{"compound": "magnesium chromium manganese boride MgCrMn2B4", "space_group": "Pmmm", "method": "HSE06", "elastic Debye temperature [K]": 871.3}
{"compound": "Zr-Ti-V-Fe compound ZrTiV3Fe", "space_group": "R3m", "method": "r2SCAN", "calculated band gap [eV]": 0.00}
{"compound": "SnZnSe2", "space_group": "I-42d", "method": "r2SCAN", "remark": "doubtful: it relaxed to a cell whose proportions differ from the given one's by over 8%", "calculated smallest direct gap [eV]": 1.189}
{"compound": "zirconium iridium germanide Zr4Ir7Ge6", "space_group": "Im-3m", "system": "on the lattice of Zr4Co7Ge6", "method": "LDA", "calculated band gap [eV]": 0.00}
{"compound": "AgCuO2", "space_group": "P21/c", "system": "+3.6% shear strain between [100] and [010]", "method": "PBEsol", "calculated band gap [eV]": 0.00}
{"compound": "vanadium manganese gallium oxide VMn2GaO6", "space_group": "R3", "system": "-1.6% biaxial strain in the (0001) plane", "method": "r2SCAN", "magnetic moment [μB/atom]": 1.00}
{"compound": "Ni-Pd-Au compound Ni8PdAu3", "space_group": "P-6m2", "method": "EAM (force field)", "elastic constant C44 [GPa]": 5.12, "Poisson's ratio (Hill average)": 0.428}
{"compound": "Sc-Co-Cu-Al compound Sc3CoCu2Al3", "space_group": "P-62m", "method": "WC", "density of states within about 0.2 eV of the Fermi level [states/eV per atom]": 0.922}